Within rVV10, the (0001) facet of Pd in R3̄m (4.5 Å thick) is found to have a density of states within about 0.2 eV of the Fermi energy of 2.384 states/eV per atom. A Li-on-Ag substitution (site 1 of 3) in CuAg₂ in P3̄m1 (substitution level 1/24) was studied in HSE06, where its substitutional energy equals -0.56 eV. Within r2SCAN+SOC, a neutral Au interstitial in Sr2AuSb in P4/mmm (32-atom cell, from the pure elements) (remark: doubtful: it includes the strain energy of another functional's geometry) is found to have a defect formation enthalpy ΔH_f of -0.15 eV. Within LDA, a neutral Mg vacancy (site 3 of 4) in Mg7ZnO8 in Pmmm (32-atom cell) (remark: doubtful: the moment doesn't fit the electron count, so bands are partly filled on this k-mesh) is found to have a computed width of the largest electronic gap close to E_F of 4.025 eV and a computed HOMO-LUMO gap of 0.000 eV.